| formula | symmetry | case | theory | remark | result |
|---|---|---|---|---|---|
| AlAuSc | P6̄2c, no. 190 | - | vdW-DF3-opt2 | - | near-Fermi-level density of states (DOS, window half-width ≈ 0.4 eV) 0.458 states/eV per atom |
| Fe2Co3 | P-6m2 | Ru substituting for Fe (site 1 of 2), 6.25% Ru | DFT-r2SCAN | - | near-Fermi-level density of states (DOS, window half-width ≈ 0.4 eV) 0.988 states/eV per atom; spin polarization ratio near the Fermi energy -63.22 %; net μ_spin per cell 80.36 μ_B; largest atomic spin magnetic moment 2.694 μ_B |
| NbMoO4 | I-4m2 | neutral Mo vacancy, 30-atom cell | DFT-HSE06 | doubtful: the run may have ended in a false, metastable or unconverged electronic or spin state | near-Fermi-level density of states (DOS, window half-width ≈ 0.4 eV) 0.272 states/eV per atom |
| Zn₂La₃ | I4/mmm, no. 139 | Hf_{La} (13-fold site), 1 of 15 replaced | DFT-HSE06 | - | near-Fermi-level density of states (DOS, window half-width ≈ 0.4 eV) 0.750 states/eV per atom |
| Mo₃B₂ | P4/mbm, no. 127 | - | DFT (LDA) | - | near-Fermi-level density of states (DOS, window half-width ≈ 0.4 eV) 0.511 states/eV per atom |
| LaY2Ni4Zn2 | C2/m | Sc substituting for Y, 1 in 8 | DFT-HSE06 | - | near-Fermi-level density of states (DOS, window half-width ≈ 0.4 eV) 0.488 states/eV per atom |
| Pt₃Mg | Cmmm, no. 65 | Mg_{Pt}× (next to 4 Mg and 8 Pt), 32 atoms/cell | TM | - | near-Fermi-level density of states (DOS, window half-width ≈ 0.4 eV) 0.589 states/eV per atom |
| Zr3GeN | Cmcm | C substituting for N, 1 in 6 | TM | - | near-Fermi-level density of states (DOS, window half-width ≈ 0.4 eV) 0.490 states/eV per atom |
| Sc2IrCu | Fm-3m | neutral Cu vacancy, 32-atom cell | DFT-PBEsol | - | near-Fermi-level density of states (DOS, window half-width ≈ 0.4 eV) 0.612 states/eV per atom |
| BiFeLaBaO₆ | Cm, no. 8 | Biᵢ×, 30 atoms/cell | DFT-PBEsol | - | near-Fermi-level density of states (DOS, window half-width ≈ 0.4 eV) 0.354 states/eV per atom; spin polarization ratio near the Fermi energy -43.55 %; net μ_spin per cell 11.12 μ_B; largest atomic spin magnetic moment 3.011 μ_B |
| Ni₂KSb₂P₂ | Immm, no. 71 | Al_{Ni}, with 25% aluminum | optB88-vdW | - | near-Fermi-level density of states (DOS, window half-width ≈ 0.4 eV) 0.422 states/eV per atom |
| Bi₆LaCa | P4/mmm, no. 123 | Si_{Bi} (next to 8 Bi and 4 Ca), 1 of 24 replaced | DFT-r2SCAN | - | near-Fermi-level density of states (DOS, window half-width ≈ 0.4 eV) 0.549 states/eV per atom |
| Cu₄Ca₂SiGe | P3̄m1, no. 164 | Pd_{Cu} (next to 3 Cu and 3 Si), 1 of 16 replaced | r²SCAN+SOC | - | near-Fermi-level density of states (DOS, window half-width ≈ 0.4 eV) 0.352 states/eV per atom |
| GaZnY | P6₃mc, no. 186 | Au_{Zn}, 1 of 8 replaced | DFT-r2SCAN | - | near-Fermi-level density of states (DOS, window half-width ≈ 0.4 eV) 0.257 states/eV per atom |
| Co2Pd3Ni3 | Cm | - | DFT-HSE06 | - | near-Fermi-level density of states (DOS, window half-width ≈ 0.4 eV) 0.297 states/eV per atom; spin polarization ratio near the Fermi energy -30.63 %; largest atomic spin magnetic moment 2.298 μ_B |
| GaCu₄Pd₇ | P3̄m1, no. 164 | - | GAM | - | near-Fermi-level density of states (DOS, window half-width ≈ 0.4 eV) 0.512 states/eV per atom |
| RuPtNiAl3 | P4mm | Pb substituting for Pt, 1 in 4 | vdW-DF2 | - | near-Fermi-level density of states (DOS, window half-width ≈ 0.4 eV) 0.367 states/eV per atom |
| In₉Rh₂ | P2₁/c, no. 14 | - | DFT-r2SCAN | - | near-Fermi-level density of states (DOS, window half-width ≈ 0.4 eV) 0.290 states/eV per atom |
| CrWB₂(110) surface | I4₁md, no. 109 | 6.4 Å thin film | DFT-r2SCAN | - | near-Fermi-level density of states (DOS, window half-width ≈ 0.4 eV) 0.521 states/eV per atom |
| Ga₃Pt₄Y₂Si | C222, no. 21 | - | DFT-r2SCAN | - | near-Fermi-level density of states (DOS, window half-width ≈ 0.4 eV) 0.395 states/eV per atom |
| In₂PdHf₆ | P6̄2m, no. 189 | V_{Hf}× (13-fold site), 27 atoms/cell | HSEsol | - | near-Fermi-level density of states (DOS, window half-width ≈ 0.4 eV) 0.594 states/eV per atom |
| Pd₂ScY | Fm3̄m, no. 225 | Pd_{Y}×, 32 atoms/cell | r²SCAN+SOC | - | near-Fermi-level density of states (DOS, window half-width ≈ 0.4 eV) 0.593 states/eV per atom |
| NiAs-type AlP | P63/mmc | Ir substituting for Al, 6.25% Ir | DFT (LDA) | - | near-Fermi-level density of states (DOS, window half-width ≈ 0.4 eV) 0.156 states/eV per atom |
| Ag₂Au | I4/mmm, no. 139 | Pd_{Ag}, 1 of 18 replaced | DFT-HSE06 | doubtful | near-Fermi-level density of states (DOS, window half-width ≈ 0.4 eV) 0.217 states/eV per atom |